A Fe interstitial defect in alpha-Al2O3 (space group R-3c, no. 167) (charge state +1, 3 unpaired electrons) was studied in GGA-PBEsol (remark: sensitive to a small gap between the defect's levels), where its harmonic iron–oxygen stretch constant for the 4 closest oxygen atoms equals 6.3 eV/Å², its k_stretch(Fe–O) for the 5th–6th nearest O equals 6.4 eV/Å² and its harmonic iron–aluminum stretch constant for the 2 closest aluminum atoms equals 10.8 eV/Å².